DFT results

Task: estimate the GGA-PBEsol result for rhombohedral TiCo2Al2 (R3m) (uniaxial [0001] strain of -3%, laterally clamped).
Answer: electronic DOS in a window of about ±0.2 eV centered on the Fermi energy 0.974 states/eV per atom, spin polarization ratio near the Fermi energy -18.15 %, highest spin moment of any atom 0.627 μ_B, ΔE vs. the undeformed cell 11.74 meV/atom and stress along the uniaxial loading direction (positive for tension) -9.596 GPa